| compound | symmetry | system | theory | remark | result |
|---|---|---|---|---|---|
| SrCaYBiO6 | P-1 | calculated at 300 K | r²SCAN | - | phonon thermal conductivity (κ_ph) 2.3 W/(m K); κ_lat without phonon-isotope scattering 2.3 W/(m K); κ_L at 100 nm grain size 1.8 W/(m K); lattice thermal diffusivity (D_lat) 0.95 mm²/s; volumetric heat capacity at constant volume 2.39 MJ/(m³ K); heat-capacity-weighted phonon–phonon linewidth in per cent of frequency 4.3 |
| ZnAl2GeN4 | I-42m | - | r²SCAN | - | rms displacement of N along one axis at 0 K 4.8 pm; rms displacement of N along one axis at room temperature 6.0 pm; rms displacement of Al along one axis at 0 K 4.2 pm; rms displacement of Al along one axis at room temperature 5.6 pm; rms displacement of Zn along one axis at 0 K 3.9 pm; rms displacement of Zn along one axis at room temperature 6.5 pm |
| MoRu3 | P63/mmc | - | r²SCAN | - | pressure shift rate of the highest-frequency vibrational mode 2.0 cm-1/GPa; mode Grüneisen parameter γ of the highest optical phonon 2.69; lowest mode gamma of vibrations at 50 cm-1 or higher 2.0; bulk modulus (K) 319 GPa |
| La2Al2GeS8 | Cmc21 | - | r²SCAN | - | frequency of the strongest IR mode 467 cm-1; integrated IR intensity (strongest peak) 650 km/mol; combined IR intensity of all vibrational modes 6159 km/mol; highest longitudinal-optic (LO) polar mode frequency 502 cm-1 |
| Cu3MgFe2O8 | R-3m | at 600 K | r2SCAN+U | metallic, and in good metals electrons carry most of the heat; the lattice part leaves out scattering by electrons, so may be too high | κ_lat (a axis) 4.8 W/(m K); κ_L,b 4.8 W/(m K); κ_L,c 5.3 W/(m K) |
| YCu2ScO4 | P-3m1 | - | r²SCAN | - | highest longitudinal-optic (LO) polar mode frequency 733 cm-1 |
| ZrGeTe3Se | Cmc2_1 | - | r2SCAN+rVV10 and r2SCAN | - | elastic stiffness constant C44 20.9 GPa; elastic stiffness constant C55 21.8 GPa; elastic stiffness constant C66 12.7 GPa |
| Cu3(PO4)2 (cupric phosphate) | P-1 | - | r2SCAN and HSE06 | - | frequency of the strongest IR mode 1097 cm-1; integrated IR intensity (strongest peak) 2109 km/mol; combined IR intensity of all vibrational modes 9176 km/mol; highest longitudinal-optic (LO) polar mode frequency 1204 cm-1 |
| SmMoO4F | P2_1/c | calculated at 600 K | r²SCAN | - | frequency ω at which the normalized cumulative κ_L of 100 nm grains reaches 50% 53 cm-1; frequency ω at which the normalized cumulative κ_L of 100 nm grains reaches 90% 791 cm-1 |
| Ho6MnTe2 | P-62m | - | r2SCAN+rVV10 | - | lattice vibrational free energy at 50 K 18 meV/atom; lattice vibrational free energy at 100 K 10 meV/atom; lattice vibrational free energy at 200 K -19 meV/atom; lattice vibrational free energy at 298 K -60 meV/atom; lattice vibrational free energy at 600 K -230 meV/atom; lattice vibrational free energy at 1000 K -516 meV/atom |
| CuAl2Cr3S8 | R3m | - | r²SCAN | - | E_f -1.10 eV per atom |
| B2 IrAl | Pm-3m | - | HSE06 + SOC | - | intrinsic charge-carrier density (n_i, 300 K) 1.7e+21 cm^-3; intrinsic charge-carrier density (n_i, 600 K) 1.7e+21 cm^-3; intrinsic charge-carrier density (n_i, 900 K) 1.8e+21 cm^-3 |
| Ba3Mn2ZrO9 | P6_3/mmc | calculated at 300 K | r2SCAN+U | - | phonon thermal conductivity (κ_ph) 5.8 W/(m K); κ_lat without phonon-isotope scattering 5.9 W/(m K); κ_L at 100 nm grain size 3.8 W/(m K); lattice thermal diffusivity (D_lat) 2.4 mm²/s; volumetric heat capacity at constant volume 2.47 MJ/(m³ K); heat-capacity-weighted phonon–phonon linewidth in per cent of frequency 1.4 |
| CaIrSn2 | Cmcm | - | r²SCAN | - | mean onsite force constant of the calcium atoms 68 N/m; mean onsite force constant of the iridium atoms 145 N/m; mean onsite force constant of the tin atoms 127 N/m |
| rhombohedral barium titanium oxide | R3m | - | r²SCAN | - | specific heat c at room temperature 0.435 J/(g K) |
| CaZrNi2As2 | P63/mmc | - | r²SCAN | - | room-temperature resistivity 36.0 uOhm cm |
| CaAu5 | F-43m | - | r²SCAN | - | 1D u_rms(Ca) at 0 K 0.056 Å; 1D u_rms(Au) at 0 K 0.041 Å |
| Nb3SBr7 | P3m1 | calculated at 300 K | r2SCAN+rVV10 | - | phonon thermal conductivity (κ_ph) 4.2 W/(m K); κ_lat without phonon-isotope scattering 4.2 W/(m K); κ_L at 100 nm grain size 2.6 W/(m K); lattice thermal diffusivity (D_lat) 2.7 mm²/s; volumetric heat capacity at constant volume 1.54 MJ/(m³ K); heat-capacity-weighted phonon–phonon linewidth in per cent of frequency 0.84 |
| Hg5Te4S | R3m | - | r2SCAN + SOC | The undoped crystal's own electrons and holes change the coefficient by 10 μV/K or more up to 10¹⁹ per cm³ at 300 K, up to 10²⁰ at 600 K and up to 10²⁰ at 900 K, and the second set's often at heavier doping and lower temperature too. Those values, of which some even have their sign reversed, hang on the gap, and on giving electrons and holes the same relaxation time. r2SCAN usually makes a gap too narrow. HSE06 gives these bands no gap | intrinsic conductivity normalised by the relaxation time τ at room temperature 0.68 ×10¹⁸ per Ω m s; intrinsic conductivity normalised by the relaxation time τ at 600 K 2.0 ×10¹⁸ per Ω m s; intrinsic conductivity normalised by the relaxation time τ at 900 K 3.8 ×10¹⁸ per Ω m s |
| NiC6N2H4Br2 | Pmc2_1 | - | r2SCAN+rVV10 | - | magnetic moment 0.13 μB/atom |
| FeTi(PO4)2 | P21/m | - | r2SCAN+U and HSE06 | - | static dielectric constant 9.5 |
| ZnScRhO4 | Imma | p-type conduction | r2SCAN + SOC | The undoped crystal's own electrons and holes change the coefficient by 10 μV/K or more up to 10¹⁸ per cm³ at 900 K, and the second set's often at heavier doping and lower temperature too. Those values hang on the gap, and on giving electrons and holes the same relaxation time. r2SCAN usually makes a gap too narrow. HSE06 gives these bands a gap of 2.66 eV | 300 K Seebeck coefficient when doped to 1e+18 carriers per cubic centimeter 598 μV/K; 300 K Seebeck coefficient when doped to 1e+19 carriers per cubic centimeter 401 μV/K; 300 K Seebeck coefficient when doped to 1e+20 carriers per cubic centimeter 214 μV/K; 300 K Seebeck coefficient when doped to 1e+21 carriers per cubic centimeter 88 μV/K |
| LiTa3O8 | C2/c | - | r²SCAN | - | RMS atomic displacement (Li, a axis, 298 K) 0.139 Å; square root of the b-axis mean-square displacement of Li at 298 K 0.175 Å; square root of the c-axis mean-square displacement (MSD) of Li at 298 K 0.121 Å; RMS atomic displacement (Ta, a axis, 298 K) 0.064 Å; square root of the b-axis mean-square displacement of Ta at 298 K 0.062 Å; square root of the c-axis mean-square displacement (MSD) of Ta at 298 K 0.063 Å |
| V4O5(AsO4)2 | P1 | - | r2SCAN and HSE06 | signs depend on the cell's orientation | piezo coefficient d31 -0.2 pC/N; piezo coefficient d32 0.3 pC/N; piezo coefficient d33 -2.6 pC/N; piezo coefficient d34 1.4 pC/N; piezo coefficient d35 -0.2 pC/N; piezo coefficient d36 -3.7 pC/N |